Pb3S2Te in C2/m, Immm-ordered by AM05 (remark: doubtful: it includes the strain energy of another functional's geometry) -> energy relative to the C2/c ordering 2.799 meV/atom